Simulation summary

TiAgGa2 (space group P3m1) (at the lattice parameters of TiAgAl2) was studied in r2SCAN, where its resistivity times mean free path, ρλ (in the basal plane) equals 9.879 10⁻¹⁶ Ω m² and its resistivity times mean free path, ρλ (along c) equals 18.14 10⁻¹⁶ Ω m².